Computed values

formula	symmetry	system	theory	remark	result	measured
Mg3Zn2S5	I4/mmm	at 20 GPa	PBE	-	directional harmonic mean hole mass ⟨1/mh*⟩⁻¹ 0.442 mₑ	-
BaCaHf2O6	P4/mmm	-	PBE	doubtful	directional harmonic mean hole mass ⟨1/mh*⟩⁻¹ 1.257 mₑ	-
ordered Sn0.25Si0.75O2	P3m1	-	LDA	-	directional harmonic mean hole mass ⟨1/mh*⟩⁻¹ 1.858 mₑ	-
InAlP2	R3m	+2.4% uniaxial strain along [11-20], other dimensions held	r²SCAN+rVV10	-	directional harmonic mean hole mass ⟨1/mh*⟩⁻¹ 0.284 mₑ; ΔE vs. the undeformed cell 5.631 meV atom⁻¹; uniaxial stress (tension positive) 3.229 GPa	-
InGa2N3	I-4m2	-1% uniaxial strain parallel to [001]	PBEsol	-	directional harmonic mean hole mass ⟨1/mh*⟩⁻¹ 0.217 mₑ; ΔE vs. the undeformed cell 0.547 meV atom⁻¹; uniaxial stress (tension positive) -1.311 GPa	-
Ga6AsN5	P31m	(0001) in-plane biaxial strain of +1.6%, no out-of-plane cell relaxation	PBE	-	directional harmonic mean hole mass ⟨1/mh*⟩⁻¹ 0.265 mₑ; ΔE vs. the undeformed cell 6.906 meV atom⁻¹; direction-averaged in-plane stress σip (positive for tension) 5.099 GPa	-
Mo2SSe3	P-3m1	+1.5% biaxial strain in the (0001) plane	r²SCAN+rVV10	-	directional harmonic mean hole mass ⟨1/mh*⟩⁻¹ 0.864 mₑ	-
ZnCdSn2O6	R3	-	PBE	-	directional harmonic mean hole mass ⟨1/mh*⟩⁻¹ 2.622 mₑ	-
Sr2CP2Cl2	C2/m	(001) biaxial strain, ε = -1%	GLLB-SC	-	directional harmonic mean hole mass ⟨1/mh*⟩⁻¹ 0.967 mₑ	-
ordered Ga0.5Al0.5As0.5P0.5	Cm	[100] axis strained by +3%, remaining dimensions unchanged	LAK	-	directional harmonic mean hole mass ⟨1/mh*⟩⁻¹ 0.282 mₑ	-
LiPb2LaTi4O12	I4/mmm	-	AM05	doubtful	directional harmonic mean hole mass ⟨1/mh*⟩⁻¹ 1.398 mₑ	-
HfTi3O8	Cm	-	LAK	doubtful	directional harmonic mean hole mass ⟨1/mh*⟩⁻¹ 4.427 mₑ	-
Ga2AlBN4	Pm	(001) biaxial strain, ε = -3%	PBEsol	doubtful	directional harmonic mean hole mass ⟨1/mh*⟩⁻¹ 0.607 mₑ	-
ZrS2	P21/c	(010) in-plane biaxial strain of +1.6%, no out-of-plane cell relaxation	GFN1-xTB (tight binding)	-	directional harmonic mean hole mass ⟨1/mh*⟩⁻¹ 0.803 mₑ; ΔE vs. the undeformed cell 4.713 meV atom⁻¹; direction-averaged in-plane stress σip (positive for tension) 2.172 GPa	-
tetragonal BaTiO3	P4mm	on the lattice of PbTiO3	GLLB-SC	doubtful	directional harmonic mean hole mass ⟨1/mh*⟩⁻¹ 1.282 mₑ	-
ordered In1.5Ga0.5O3	R3	-	RPBE	doubtful	directional harmonic mean hole mass ⟨1/mh*⟩⁻¹ 1.671 mₑ	-
VAsO5	P-1	(001) biaxial strain, ε = +3%	vdW-DF2	doubtful	directional harmonic mean hole mass ⟨1/mh*⟩⁻¹ 6.022 mₑ	-
K2Si2O5	I41/a	(110) biaxial strain, ε = -2%	PBEsol	doubtful	directional harmonic mean hole mass ⟨1/mh*⟩⁻¹ 5.028 mₑ	-
GeSi3O8	C2	-0.8% uniaxial strain along [010]	r²SCAN	-	directional harmonic mean hole mass ⟨1/mh*⟩⁻¹ 2.420 mₑ; ΔE vs. the undeformed cell 0.279 meV atom⁻¹; uniaxial stress (tension positive) -0.389 GPa	-
Al2S2Te	I41md	keeping the Ga2S2Te lattice	TPSS	-	directional harmonic mean hole mass ⟨1/mh*⟩⁻¹ 1.794 mₑ	-
HfSi2O6	C222	-	PBEsol	doubtful	directional harmonic mean hole mass ⟨1/mh*⟩⁻¹ 1.931 mₑ	-
rutile TiO2	P42/mnm	at 12 GPa	PW91	-	directional harmonic mean hole mass ⟨1/mh*⟩⁻¹ 2.301 mₑ	TiO2 (anatase, I41/amd) at ambient pressure: hole mass 0.8 m_e
YTaO4	P-4m2	-	r²SCAN	doubtful	directional harmonic mean hole mass ⟨1/mh*⟩⁻¹ 1.380 mₑ	-
Mg4TiSiO8	P3m1	-	PBEsol	-	directional harmonic mean hole mass ⟨1/mh*⟩⁻¹ 2.875 mₑ	-